Calculated properties

Hg5Se3Te2 in C2/m | r2SCAN meta-GGA | ⟨d$_{NN}$⟩ (Hg site, 6-fold coordination) 2.955 Å
Hg$_{4}$STe$_{3}$ in C2/m | GGA-PBEsol | ⟨d$_{NN}$⟩ (Hg site, 6-fold coordination) 2.944 Å
VHgBr4 in C2/m | r2SCAN+D3(BJ) (remark: not the ground state) | ⟨d$_{NN}$⟩ (Hg site, 6-fold coordination) 2.827 Å